Q: What does r²SCAN+rVV10 give for BaTiO$_3$(100) (P4mm) with a ScSb(100) (Fm-3m) overlayer (remark: this method failed a lab check: work of separation)?
A: The ideal work of separation (W$_{sep}$) is 1.67 J m⁻².

Q: What does r²SCAN+rVV10 give for PbZrO$_3$(011) (Pbam) with a GeO$_2$(10-10) (P3$_1$21) overlayer?
A: The ideal work of separation (W$_{sep}$) is 1.92 J m⁻², the shortest nearest-neighbour distance across the interface is 1.72 Å and the potential step due to the interface dipole is 1.07 eV.

Task: estimate the r²SCAN+rVV10 result for PbTe(110) (Fm-3m) with a Ca$_3$SiO(001) (Pnma) overlayer.
Answer: ideal work of separation (W$_{sep}$) 1.30 J m⁻², shortest nearest-neighbour distance across the interface 2.89 Å and potential step due to the interface dipole -1.74 eV

Q: What does r²SCAN+rVV10 give for Li$_2$O(111) (Fm-3m) with a MgI$_2$(0001) (P-3m1) overlayer?
A: The ideal work of separation (W$_{sep}$) is 0.204 J m⁻², the shortest nearest-neighbour distance across the interface is 2.97 Å and the potential step due to the interface dipole is -0.0312 eV.

Q: What does r²SCAN+rVV10 give for TaVO$_5$(100) (Pnma) with an In(101) (I4/mmm) overlayer (remark: this method failed a lab check: work of separation)?
A: The ideal work of separation (W$_{sep}$) is 0.371 J m⁻².

Task: estimate the r²SCAN+rVV10 result for GaSb(110) (F-43m) with a NdSe(100) (Fm-3m) overlayer (remark: this method failed a lab check: work of separation).
Answer: ideal work of separation (W$_{sep}$) 1.12 J m⁻²

Q: What does r²SCAN+rVV10 give for Al$_2$O$_3$(0001) (R-3c) with a BaNiF$_6$(11-20) (R-3m) overlayer?
A: The ideal work of separation (W$_{sep}$) is 1.07 J m⁻², the shortest nearest-neighbour distance across the interface is 1.72 Å and the potential step due to the interface dipole is 0.615 eV.

Q: What does r²SCAN+rVV10 give for MgO(100) (Fm-3m) with a Co$_2$FeAl(100) (Fm-3m) overlayer (remark: this method failed a lab check: work of separation)?
A: The ideal work of separation (W$_{sep}$) is 2.13 J m⁻².

Task: estimate the r²SCAN+rVV10 result for AlP(110) (F-43m) with a ZrW$_2$(110) (Fd-3m) overlayer (remark: this method failed a lab check: work of separation).
Answer: ideal work of separation (W$_{sep}$) 3.56 J m⁻²

Q: What does r²SCAN+rVV10 give for AlInN$_2$(010) (Pmc2$_1$) [wurtzite (10-10)] with a BaO(100) (Fm-3m) overlayer, fit 2?
A: The ideal work of separation (W$_{sep}$) is 1.08 J m⁻², the shortest nearest-neighbour distance across the interface is 2.17 Å and the potential step due to the interface dipole is -2.51 eV.

Q: What does r²SCAN+rVV10 give for MgO(100) (Fm-3m) with a W(110) (Im-3m) overlayer, fit 2 (remark: this method failed a lab check: work of separation)?
A: The ideal work of separation (W$_{sep}$) is 0.868 J m⁻².

Task: estimate the r²SCAN+rVV10 result for GeTe(11-20) (R3m) with a CaSe(100) (Fm-3m) overlayer.
Answer: ideal work of separation (W$_{sep}$) 0.360 J m⁻², shortest nearest-neighbour distance across the interface 2.99 Å and potential step due to the interface dipole -0.572 eV

Q: What does r²SCAN+rVV10 give for Li$_2$Se(110) (Fm-3m) with a GaSb(110) (F-43m) overlayer?
A: The ideal work of separation (W$_{sep}$) is 0.847 J m⁻², the shortest nearest-neighbour distance across the interface is 2.60 Å and the potential step due to the interface dipole is 1.12 eV.

Task: estimate the r²SCAN+rVV10 result for ZrSi$_2$(010) (Cmcm) with a TiTe$_2$(0001) (P-3m1) overlayer.
Answer: ideal work of separation (W$_{sep}$) 1.40 J m⁻², shortest nearest-neighbour distance across the interface 2.86 Å and work function of the film minus that of the substrate 0.886 eV

Q: What does r²SCAN+rVV10 give for CaGeN$_2$(110) (I-42d) with a Na$_2$Te(110) (Fm-3m) overlayer?
A: The ideal work of separation (W$_{sep}$) is 0.516 J m⁻², the shortest nearest-neighbour distance across the interface is 2.34 Å and the potential step due to the interface dipole is -0.159 eV.

Q: What does r²SCAN+rVV10 give for I41/a SrWO4(001) on Pm-3m SrTiO3(100)?
A: The ideal work of separation (W$_{sep}$) is 1.26 J m⁻², the shortest nearest-neighbour distance across the interface is 2.17 Å and the potential step due to the interface dipole is -0.828 eV.